First-principles data

1. clean alpha-Al$_2$O$_3$ (1$\bar{1}$02), ordered monolayer of the thiol C12H26S (R-SH → RS* + H*, R = dodecyl, H* on a surface anion): r²SCAN+rVV10 on rev-vdW-DF2 geometries (remark: not checked against measurements; a small difference, which magnifies errors) energy change per molecule added on taking the packing density from 2.74 to 4.11 per nm² (negative if energy is released) -3.1 eV
2. Al(CH$_3$)$_3$ adsorbed on Mo(110) with an O precoverage of 6.2 nm⁻², surface cell area 1.12 nm²: RPBE//rev-vdW-DF2 (remark: the same calculation in rev-vdW-DF2 missed its lab check on clean surfaces; an adsorbed state may be short-lived) adsorbate binding energy (negative = attractive) 0.09 eV, change in adsorption energy relative to the clean surface (positive = weaker binding) 0.66 eV
3. monoclinic ZrO$_2$, C$_{\mathrm{i}}$ center, spin magnetic moments of 0 and 1 μB in charge states +4 and +3, respectively, metastable in charge state +4: DD-r²SCAN (remark: one charge is never the lowest (negative U)) ΔQ in the one-dimensional configuration coordinate diagram (+4/+3) 2.64 amu^½ Å, maximum atomic displacement between charge states +4 and +3 0.39 Å
4. α-quartz SiO$_2$(0001) with a geminal silanol density of 9.7 nm⁻², band of the Si-O stretch of OH bonded to Si (mixed with the motion of the slab's own bonds; the higher in wavenumber of 2 such; one mode per cell) at the reacting site after the step O-H* + SiMe3(NMe2) → O-SiMe3* + HNMe2, cell area 1.4 nm²: r²SCAN+rVV10 (remark: the product may have lower forms) d$_{avg}$ of the bonds involved in the stretching mode 1.602 Å, bond-parallel Cartesian force constant k$_∥$ between the two bonded atoms 30.1 eV/Å², proportion of the band due to the named motion 77 %
5. non-crystalline HfO$_2$ bearing 6.7 surface OH groups per nm², reaction O-H* + TiCl4 → O-TiCl3* + HCl (first ligand exchange), 1.19 nm² supercell: r²SCAN+rVV10 (remark: one patch of a glass that a learned potential made) length of the newly formed Ti–O bond in the product 1.70 Å
6. O-covered Ag(100) at a coverage of 12.0 O atoms/nm², starting from the clean surface, 1.33 nm² surface cell: rev-vdW-DF2//r²SCAN+rVV10 (remark: a rebuilt layer, which a real surface needn't reach; r2SCAN+rVV10 missed its lab check on level shifts) electron work function 4.89 eV, work function shift with respect to the unmodified surface 0.36 eV
7. clean Si(111)-2×2 with adatoms, band of the Si-H stretch of SiH bonded to three Si (mixed with the antisymmetric Ge-H stretch of GeH3 bonded to Si; one mode per cell) at the reacting site after the step GeH4(g) → GeH3* + H* (at an adatom and the nearest rest atom (bare Si and bare Si)), 1.5 nm² cell: DFT (PBEsol) (remark: not checked against measurements; the product may have lower forms; rough, from few k-points) in-plane IR intensity per cell (x + y) 1.2 km/mol
8. interstitial O near the interface of amorphous HfO2 on amorphous In2O3, 2.4 Å into the amorphous HfO2 from interface 1, bonded to 1 Hf + 2 O at charge +2, bonded to 2 Hf + 2 In at charge -2: hybrid DFT (HSE06) (remark: one site in one model; a metastable level; the defect moves or rebonds away from this site; this method missed its lab check; includes rebonding) Franck–Condon (vertical) transition level from charge -1 to -2, above E$_v$ of a-In$_2$O$_3$ 2.57 eV, relaxation energy after the vertical transition from charge -1 to -2 1.58 eV, ΔQ = (Σ m$_i$ ΔR_i²)^½ between charge states -1 and -2 12.9 amu^½ Å
9. wurtzite AlN [P63mc], P on N's site, net spin 0 μB at charge +2 and 1 μB at charge +1, in a metastable form at charge +2: r²SCAN + one-dimensional multiphonon theory with HSE06 coupling (remark: one charge would lose its carrier to a band; one vibration describes it poorly; other routes probably dominate; such values missed their lab check badly, and real capture can be far faster) electron-capture cross section of the +2 charge state at 300 K, direct multiphonon process 2.9e-22 cm²
10. amorphous oxide with a metal composition of In:Ga:Zn = 10:1:1, O atom (bonded to 4 In; 3.00 Å from the defect) at interstitial H (charge -1; as a hydroxyl; nearest metals In at 2.7 Å, In at 2.8 Å, Zn at 2.9 Å, In at 3.2 Å and In at 3.3 Å): DFT (r2SCAN) (remark: such values missed their lab check; a learned potential made the glass; it may ionize in a larger cell; metals trap two of the electrons, and in HSE06 such forms are almost never as stable as charge +1) oxygen-17 quadrupolar coupling C_Q 2.68 MHz, quadrupolar asymmetry 0.60
11. GaN (P63mc) with Sc on 6.25% of the Ga sites (2.7×10²¹ cm⁻³), periodic array of neutral dopants, at the undoped r2SCAN lattice, no spin-orbit coupling: TASK on r²SCAN geometries (remark: not checked against measurements) mean energy of the Sc d level in the conduction band relative to the VBM 5.78 eV, energy above the valence band edge of the bottom of the conduction-band Sc d level 5.23 eV, energy above the valence band edge of the top of the Sc d level in the conduction band 6.93 eV, fractional occupancy f of the Sc d resonance in the conduction band 0.0 %, projection of the conduction-band Sc d level onto the Sc atom 55 %
12. an O vacancy near the interface of amorphous SiO2 on β-Ga2O3(-201), 2.9 Å into the β-Ga2O3 from interface 1, at a site bonded to 4 Ga: TASK (remark: one site in one model; a metastable level in HSE06; not converged with the cell's size; the same calculation in HSE06 missed its lab check) charge transition level (CTL) +2/+1 with the β-Ga$_2$O$_3$ VBM set to zero 2.80 eV, charge transition level (CTL) -1/-2 with the β-Ga$_2$O$_3$ VBM set to zero 2.53 eV
13. SiH$_3$ on Si-terminated CoSi$_2$(111) with 0.7 iPr-DAD nm⁻² preadsorbed, 1.49 nm² cell, iPr-dad: 1,4-diisopropyl-1,4-diazabutadiene: optB88-vdW//rev-vdW-DF2 (remark: the same calculation in rev-vdW-DF2 missed its lab check on clean surfaces) formation energy relative to SiH$_4$(g) and H$_2$(g) -0.91 eV
14. dissociation of adsorbed CH$_3$C(CH$_2$)NH$_2$ into adsorbed CH$_3$C(CH)NH$_2$ and H on Pt(111): optB88-vdW//rev-vdW-DF2 (remark: not checked against measurements) ΔE of reaction with adsorbates at infinite separation 0.28 eV
15. clean Ru(0001), band of the umbrella of CH3 bonded to Si (2 modes per cell) at the reacting site after the step SiMe3* → SiMe2* + Me* (earlier: SiMe3(NMe2) dissociates at its bond to NMe2), cell area 1.0 nm²: r²SCAN+rVV10 (remark: such values missed their lab check in r2SCAN+rVV10; the product may have lower forms) intensity-weighted average harmonic wavenumber 1244 cm^-1, harmonic frequency ω of the deuterated analog (D for H) 964 cm^-1
16. reaction Ru(CO)2* → Ru(CO)* + CO* on Ru/Si-terminated CsCl-type RuSi(110) precovered with 8.2 SiCl per nm², surface cell area 0.97 nm²: harmonic transition-state theory on RPBE//rev-vdW-DF2 (remark: the surface itself rearranges; the layer rearranges into a higher form than its reference, and a lower one may exist; the layer has a lower arrangement that the search missed; the barrier may be too high, as the path starts above the reactants' lowest state; the search may have missed a lower arrangement of the layer; the layer is metastable; no saddle was found on the path) log10 of the forward rate constant in s⁻¹ at 200 °C 5.3, log10 of the forward rate constant in s⁻¹ at 300 °C 6.6, log10 of the forward rate constant in s⁻¹ at 400 °C 7.6